Computed values

| formula | space group | case | theory | remark | result | measured |
|---|---|---|---|---|---|---|
| tetragonal AlIn4AgTe8 | P-42m | - | r2SCAN+rVV10 | - | vibrational free energy (50 K) 20 meV/atom; vibrational free energy (100 K) 12 meV/atom; vibrational free energy (200 K) -18 meV/atom; vibrational free energy (298 K) -60 meV/atom; vibrational free energy (600 K) -231 meV/atom; vibrational free energy (1000 K) -518 meV/atom | - |
| orthorhombic Sn4CaSe5 | Immm | holes in the valence band | r2SCAN with spin–orbit coupling | The undoped crystal's own electrons and holes change the coefficient by 10 μV/K or more up to 10¹⁸ per cm³ at 300 K, up to 10¹⁹ at 600 K and up to 10¹⁹ at 900 K, and the second set's often at heavier doping and lower temperature too. Those values hang on the gap, and on giving electrons and holes the same relaxation time. r2SCAN usually makes a gap too narrow. HSE06 gives these bands a gap of 0.23 eV | Seebeck coefficient at 600 K (doping 1e+18 per cm³) 78 μV/K; Seebeck coefficient at 600 K (doping 1e+19 per cm³) 174 μV/K; Seebeck coefficient at 600 K (doping 1e+20 per cm³) 114 μV/K | - |
| BeB2C2 | Pmmn | at 600 K | DFT (r2SCAN) | - | median speed (heat carriers along the best direction) 8.0 km/s; median lifetime (heat carriers along the best direction) 4.3 ps | - |
| orthorhombic MnNaF3 | Pnma | - | r2SCAN+U | - | magnetic moment 0.00 μB per atom | - |
| orthorhombic TiBaO3 | C2221 | - | DFT (r2SCAN) | - | energy above hull 6 meV/atom; cohesive energy 6.45 eV/atom; density 5.81 g/cm³ | TiBaO3 (phase not stated): density 6.02 g/cm³ (with 0.45 wt% Fe2O3) |
| cubic CuLi2Sb | F-43m | - | DFT (r2SCAN) | - | vibrational free energy (50 K) 38 meV/atom; vibrational free energy (100 K) 34 meV/atom; vibrational free energy (200 K) 17 meV/atom; vibrational free energy (298 K) -10 meV/atom; vibrational free energy (600 K) -135 meV/atom; vibrational free energy (1000 K) -359 meV/atom | - |
| monoclinic BiSb3Te6 | Cm | - | r2SCAN with spin–orbit coupling | The undoped crystal's own electrons and holes change the coefficient by 10 μV/K or more up to 10¹⁸ per cm³ at 300 K, up to 10¹⁹ at 600 K and up to 10²⁰ at 900 K, and the second set's often at heavier doping and lower temperature too. Those values hang on the gap, and on giving electrons and holes the same relaxation time. r2SCAN usually makes a gap too narrow. HSE06 gives these bands a gap of 0.12 eV | undoped carriers of each sign (300 K) 1e+18 per cm³; undoped carriers of each sign (600 K) 1.1e+19 per cm³; undoped carriers of each sign (900 K) 3.5e+19 per cm³ | - |
| Ga | Cmce | - | DFT (r2SCAN) | - | mean linear thermal expansion at 300 K 18.4 ppm/K; fully quasi harmonic thermal expansion at 300 K 21.0 ppm/K; electrons part of thermal expansion 0.1 ppm/K; mean Gruneisen parameter at 300 K 1.64; thermal pressure at 300 K 3.4 MPa/K; zero point swelling 0.56 % of volume | linear thermal expansion coefficient 18.3 10⁻⁶/K (solid, below melting point), Grüneisen parameter 1.5 (orthorhombic, 293 K, approximate) |
| cubic SnRuMnTa | F-43m | at T = 300 K | DFT (r2SCAN) | - | lattice thermal conductivity 19 W/(m K); isotopically pure lattice thermal conductivity 20 W/(m K); lattice thermal conductivity in 100 nm grains 12 W/(m K); lattice thermal diffusivity 7.4 mm²/s; isochoric heat capacity 2.55 MJ/(m³ K); heat capacity weighted anharmonic linewidth percent of frequency 0.42 | - |
| A15 IrV3 | - | - | PBEsol with spin–orbit coupling | - | resistivity rise at 300 K 0.40 % per K; resistivity at 77 K 2.5 μΩ cm; resistivity of 8nm wire along best of three axes at 300 K 40 μΩ cm; current weighted mean free path at 300 K 5.4 nm; Drude lifetime at 300 K 13 fs; electronic thermal conductivity by Wiedemann Franz at 300 K 28 W/(m K) | - |
| hexagonal CuBaP | P63/mmc | conduction-band electrons | HSE06 with spin–orbit coupling | - | Seebeck coefficient at 900 K (doping 1e+18 per cm³) 10 μV/K; Seebeck coefficient at 900 K (doping 1e+19 per cm³) -1 μV/K; Seebeck coefficient at 900 K (doping 1e+20 per cm³) -91 μV/K; Seebeck coefficient at 900 K (doping 1e+21 per cm³) -84 μV/K | - |
| paraelectric SbSI | - | - | r2SCAN+rVV10 | - | mean phonon frequency (Sb) 100 cm-1; mean phonon frequency (S) 233 cm-1; mean phonon frequency (I) 74 cm-1 | - |